Calculated properties

DFT-r2SCAN predicts that CaLaY2 intermetallic [R-3m, rhombohedral] has a formation energy of 0.08 eV per atom.
DFT-r2SCAN predicts that the (116) face of Pd3Ag2Au3 intermetallic [I-4m2, tetragonal] has a surface energy of 1.28 J/m².
DFT-HSE06 predicts that KAg3Sn4Ge3Si3As12 [C2, monoclinic] has a calculated least direct gap of 1.25 eV.
DFT-r2SCAN gives V3BN [Cmcm] a density of 5.96 g/cm³, an energy above competing phases of 108 meV/atom, a cohesive energy of 5.91 eV/atom and a states at Fermi level of 0.62 per eV per atom.
DFT-r2SCAN gives TbB2C2 [P4/mbm] a density of 6.62 g/cm³, an energy above competing phases of -53 meV/atom and a states at Fermi level of 0.18 per eV per atom.
G0W0 from r2SCAN predicts that In4Ga3Al intermetallic [I4/mmm, tetragonal] (start: r²SCAN) has a lifetime of electrons at 2 eV by G0W0 of 13.7 fs, an inelastic mean free path of electrons at 2 eV by G0W0 of 20.4 nm, a lifetime of holes at 2 eV by G0W0 of 10.8 fs, an inelastic mean free path of holes at 2 eV by G0W0 of 15.1 nm and an inelastic mean free path of electrons at 5 eV by G0W0 of 3.6 nm.
DFT-r2SCAN gives monoclinic GaAlO3 [C2/m, monoclinic] a density of 4.89 g/cm³, an energy above competing phases of 2 meV/atom and a cohesive energy of 5.69 eV/atom.
r2SCAN+U predicts that Lu2CrSbO7 [P4122, tetragonal] has a formation energy of -2.94 eV per atom.